- Cd₃SeTe₂ (space group #156), -3.6% uniaxial strain along [0001]: PET-MAD-S 1.6 (machine-learned potential) (remark: without LO-TO splitting) highest phonon wavenumber at q = 0 (without LO–TO splitting) 181 1/cm